Computed values

- nickeline (NiAs) (space group P63/mmc), +1.5% uniaxial strain along [11-20]: DFT-PBE calculated Eg 0.0 eV [expt.: unstrained NiAs (niccolite, P63/mmc): band gap 0 eV (metallic, no gap)]
- In2GaAlN4 (space group P3m1), -0.8% biaxial strain in the (0001) plane: HSE06@PBE calculated minimum direct band gap 1.492 eV
- H3O3Sc (space group P63), cell parameters taken from YH3O3: DFT-PBE calculated Eg 4.2 eV
- MnNi (space group R-3m): DFT (LDA) (remark: doubtful) formation energy per atom 0.1 eV/atom
- CaO6SrZr2 (space group Fm-3m): DFT-PBEsol calculated Eg 3.3 eV
- SSeZr, nanosheet, in-plane εxx = εyy = +1%: HSE06@PBE (remark: doubtful) CBM depth below vacuum 4.7 eV
- Mn3CoNi4 (space group Cmmm), +1.6% biaxial strain in the (001) plane, other dimensions held: DFT-PBE calculated Eg 0.0 eV
- CdHg5Te6 (space group C2), +2% biaxial strain in the (001) plane: DFT-PBE largest Cd–ligand distance in the first coordination shell 3.005 Å, strain component in the direction normal to (001) -0.838 %
- Ge6TeSe5 (space group Cm), -1.2% uniaxial strain along [001]: DFT-PBEsol unit cell dimension a 7.066 Å, cell length b 11.91 Å, cell length c 6.774 Å, mass per unit volume 5.907 g/cm³, avg. NN distance rNN 2.660 Å, shortest Te–neighbor distance in the first coordination shell 2.805 Å
- CoFe4Mn3 (space group C2/m), +2% strain applied along the [100] axis: MEAM (force field) volume 12 A^3/atom
- GePb2S3 (space group P-3m1), (0001) plane strained biaxially by -1.2%: DFT-PBE volume 24 A^3/atom
- rhombohedral barium titanium oxide, +1.5% strain applied along the [0001] axis: PW91 harmonic mean of the directional hole effective masses 1.202 m_e
- Cd3In2Pt3 (space group Pmm2): DFT-PBE density of states within about 0.2 eV of the Fermi energy 0.344 states/eV per atom
- AlGaSb2 (space group R3m): DFT-PBE calculated minimum direct band gap 0.165 eV
- MgS2Sr (space group R-3m), +2% strain applied along the [11-20] axis: DFT-PBE (remark: without LO-TO splitting) maximum zone-center phonon frequency (no LO-TO splitting) 270 1/cm
- NbS4W (space group Cm): PBE+D3(BJ) formation energy per atom -1.1 eV/atom